AlInSe2 in No. 8; r²SCAN0; theoretical Eg^dir 2.905 eV
φ-AgIn2 in No. 140, under 0.5 GPa pressure; PET-MAD-S 1.6 (machine-learned potential); min. optical phonon freq. at Γ (imag. as negative) 39.95 cm-1
Sc4In2O in No. 139; PBEsol; bulk modulus B 84 GPa
GaAl3As4 in No. 215, +3% equibiaxial strain in (001); HSE06; theoretical Eg^dir 1.748 eV [experimental value: unstrained Ga0.25Al0.75As (alloy, F-43m): smallest direct gap 2.42 eV (300 K, Schottky barrier photoresponse)]
ZnScGaS3Te in No. 1; MACE-MPA-0+D3(BJ) (machine-learned potential); Hill-averaged shear modulus GH 12.23 GPa; Young's modulus (Voigt–Reuss–Hill average) 33.21 GPa; max. Γ phonon freq. (computed cell) 339.6 cm-1; VRH Poisson's ratio 0.357; longitudinal wave speed cL in a polycrystal 3.759 km s⁻¹; S-wave velocity of the polycrystalline material 1.771 km s⁻¹
L12 TiNi3; PBEsol; average DOS within approximately ±0.4 eV of the Fermi level 0.793 states/eV per atom
1T-HfSe2 in No. 164, +2% strain applied along the [0001] axis; PET-OMat-S+D3(BJ) (machine-learned potential); volume 25 Å3/atom
Rb2NaAsCl6 in Fm-3m; HSEsol; theoretical Eg^dir 4.085 eV; median optical excitation energy 9.050 eV
Cs2AgPBr6 in No. 225; PBEsol; VRH Poisson's ratio 0.315; longitudinal wave speed cL in a polycrystal 3.133 km s⁻¹; S-wave velocity of the polycrystalline material 1.628 km s⁻¹; θD^el 174.0 K
Nb3Mo in No. 71; HSE06; theoretical VBM–CBM gap 0.0 eV
AcAgOSe in No. 129; PBEsol; elastic stiffness constant C13 53.31 GPa; elastic stiffness constant C33 80.84 GPa; elastic stiffness constant C44 36.09 GPa; VRH Poisson's ratio 0.288; longitudinal wave speed cL in a polycrystal 3.724 km s⁻¹; S-wave velocity of the polycrystalline material 2.032 km s⁻¹
Be8SeO7 in P3m1; PBEsol; longitudinal wave speed cL in a polycrystal 9.843 km s⁻¹; S-wave velocity of the polycrystalline material 5.778 km s⁻¹; θD^el 954.0 K
Co2NiGe3 in No. 12; r2SCAN (remark: doubtful: it relaxed to a cell whose proportions differ from the given one's by over 8%); θD^el 348.4 K
In5NP4 in No. 160, +3% strain applied along the [0001] axis; SevenNet-0 (machine-learned potential); volume 24 Å3/atom
Mg5S4Te in No. 119, +2% equibiaxial strain in (001); PBEsol (remark: without LO-TO splitting); highest phonon wavenumber at q = 0 (without LO–TO splitting) 364 cm-1
CsK2Br3 in No. 71; HSE06 (remark: doubtful: it includes the strain energy of another functional's geometry); relative energy vs. the P-3m1 polymorph 7.24 meV per atom
SnSi6C in P-42m; MACE-MPA-0 (machine-learned potential); formation enthalpy 0.2 eV atom⁻¹
In3AlPNSb2 in No. 6; PBEsol; theoretical VBM–CBM gap 0.0 eV
Cs2YbCl4 in No. 139, -0.75% equibiaxial strain in (001); LDA (remark: without LO-TO splitting); highest phonon wavenumber at q = 0 (without LO–TO splitting) 290 cm-1
ZrAgGa2 in P4/mmm; HSE06; bulk modulus B 110 GPa
Ba2CuNiO4 in No. 12, -2% equibiaxial strain in (001); TASK; theoretical VBM–CBM gap 0.9 eV
Sn3GeSe8 in No. 5; HSE06; theoretical VBM–CBM gap 2.1 eV
AgCuAl2 in No. 47; PET-OMAD-S (machine-learned potential); volume 15 Å3/atom
Pt5Ga in No. 12; MACE-MPA-0 (machine-learned potential) (remark: without LO-TO splitting); highest phonon wavenumber at q = 0 (without LO–TO splitting) 193 cm-1
TiTaPtAl5 in No. 123; LDA; theoretical VBM–CBM gap 0.0 eV
KLiSO4 in No. 216; PBEsol; formation enthalpy -2.0 eV atom⁻¹
Ru3AgCu2 in No. 123; PET-OMAD-S (machine-learned potential) (remark: without LO-TO splitting); highest phonon wavenumber at q = 0 (without LO–TO splitting) 243 cm-1
BSiGeP in Cc; LDA; max. Γ phonon freq. (computed cell) 765.2 cm-1; enthalpy of mixing ΔH_mix from the I-42d end members BSi2P and BGe2P 0.900 meV per atom
YSc3In4 in No. 139; HSE06; theoretical VBM–CBM gap 0.0 eV
SrZnGa2O5 in No. 5; GW (G0W0 from r²SCAN); theoretical VBM–CBM gap 3.7 eV
RhCuAl6 in P4/mmm; HSE06; theoretical VBM–CBM gap 0.0 eV
NbNiAs in P-62m, on the lattice of MoNiAs; LDA; average DOS within approximately ±0.2 eV of the Fermi level 0.570 states/eV per atom